Calculated properties

HSEsol predicts that the (010) surface of Cs2CaClI3 (Immm) (6.0 Å film) has a calculated energy band gap of 5.01 eV. r2SCAN+rVV10 predicts that Sc₂CrSbO₈ (No. 65) has a calculated width of the largest electronic gap close to EF of 0.493 eV and a calculated energy of the lowest unoccupied state relative to the highest occupied state of 0.493 eV. HSE12s gives DyAgSi (No. 189) a total magnetic moment per atom of 1.68 μ_B/atom. vdW-DF-cx gives Mg₂La₃Au₃Sn (No. 38) (remark: doubtful: it includes the strain energy of another functional's geometry) an enthalpy of formation of -0.73 eV atom⁻¹. HISS predicts that the Zr₆FeCo₅(010) surface (No. 65) (slab thickness = 13.3 Å) has a density of states within about 0.2 eV of the Fermi energy of 0.392 states/eV per atom, a spin polarization near the Fermi level of 11.52 % and a maximum site-projected spin moment of 2.224 μ_B. HSE06 hybrid DFT gives K₃Ba₆BiSb₂O₃ (No. 12) a mean atomic volume of 30.9 A^3/atom. DFT (PBEsol) gives Si_P in Sr₂PAt (No. 166) (site fraction 1/7) a total spin magnetic moment of the cell of 0.997 μ_B and a maximum site-projected spin moment of 0.189 μ_B. r2SCAN meta-GGA predicts that Co4Cu3 (R-3m) has an enthalpy of formation of 0.06 eV atom⁻¹.